Calculated properties

At the r2SCAN level, Y4As3S [I4/mmm] shows a formation energy from the elements of -1.97 eV per atom.
According to r2SCAN+U, tetragonal Cs2CuF6Hg [I4/mmm] has a formation energy from the elements of -2.31 eV per atom.